Simulation summary

Q: What does DFT (PBEsol) give for polar Pca2₁ ZrO2 containing Zn on 3.12% of cation sites together with compensating O-site vacancies on 1.56% of O sites ((111) film at +2% biaxial strain, one quasi-random Zr31ZnO63 cell, uniform polarization reversal through the tetragonal structure) (remark: not checked against measurements)?
A: The ferroelectric switching barrier is 15.7 meV per formula unit, the E_reversed − E_initial (dopants fixed in place) is 4.8 meV per formula unit and the Ps along c (ΔP/2) is 43.6 μC/cm2.

Task: estimate the ωB97M-V//ωB97X-D3(BJ) result for the gas-phase dissociation Te(OH)(OtBu)⁻ → Te(OtBu) + OH⁻ (remark: not checked against measurements).
Answer: reaction energy for dissociation at 0 K 2.19 eV

Task: estimate the LC-ωPBE-D3(BJ)/SMD//B3LYP-D4 result for the aqueous cleavage of the Si-As bond of SiF3-AsH2 (a cluster model of arsenic-doped silicon) by HF (3 further explicit waters, etchant at 1 mol/L, associative path) (remark: this method missed its lab check; the change with temperature is unreliable).
Answer: log10 of the per-bond transition state theory rate in s⁻¹ at 80 °C in 1 M etchant 5.0

Task: estimate the RPBE//r2SCAN+rVV10 result for the reaction Al(OH)* + F* + H2O(g) → Al(OH)2* + HF(g) at a top Al atom (originally bonded to 3 F and 3 O) on fluorinated α-Al2O3(0001), with 10.2 F per nm² (in a rebuilt form of the surface, 1.37 nm² cell) (remark: not checked against measurements; the surface has many rebuilt forms, and lower ones may exist).
Answer: energy of reaction for ligand uptake 0.19 eV